First-principles data

1. Ac3Ga2RhO9 in P-3m1: hybrid DFT (HSE06) computed energy gap 3.20 eV
2. Sr2ZnAl in R3m: r²SCAN+rVV10 computed energy gap 0.00 eV
3. tetragonal RhPdBi in P4/nmm: hybrid DFT (HSE06) computed energy gap 0.00 eV
4. BiF3 in Pnma: hybrid DFT (HSE06) computed energy gap 6.77 eV
5. AgBi2SbS6 in R3: r²SCAN+rVV10 computed energy gap 0.85 eV
6. Na3Cr3TiO8 in R-3m: r²SCAN+U computed energy gap 2.69 eV
7. orthorhombic Na2LiGaP2 in Ibam: hybrid DFT (HSE06) computed energy gap 1.71 eV
8. Y2MgMnO6 in C2/m: r²SCAN+U computed energy gap 3.12 eV
9. Ca2ZnRuO6 in C2/m: hybrid DFT (HSE06) computed energy gap 0.68 eV
10. tetragonal Rb2SnBr5Cl in I4mm: r²SCAN+rVV10 computed energy gap 1.66 eV
11. triclinic CrSn2F6 in P-1: hybrid DFT (HSE06) computed energy gap 4.09 eV
12. orthorhombic MgHgSe2 in Pna2_1: hybrid DFT (HSE06) computed energy gap 1.75 eV
13. monoclinic TbTm3(PO4)4 in Cm: hybrid DFT (HSE06) (remark: 4f levels left out) computed energy gap 8.08 eV
14. triclinic Mn5Si4O14 in P-1: hybrid DFT (HSE06) computed energy gap 2.24 eV
15. orthorhombic Fr2CrS2 in Ibam: hybrid DFT (HSE06) computed energy gap 2.25 eV
16. triclinic C10H12AgF3N2O2 in P-1: hybrid DFT (HSE06) computed energy gap 3.81 eV